Calculations on LaAgMgTe3 [P21/m, monoclinic] with r2SCAN+rVV10 yield a mean electron effective mass of 0.39 electron masses.
With r²SCAN, we obtain for MnSi3P3 [P21, monoclinic] a plasma frequency of 1.34 eV, a rms Fermi velocity of 2.39 ×10⁵ m/s, a resistivity times mean free path of 70.7 ×10⁻¹⁶ Ω m², a lowest plasma frequency of 0.54 eV, a highest plasma frequency of 2.14 eV and a resistivity times mean free path along best axis of 29.3 ×10⁻¹⁶ Ω m².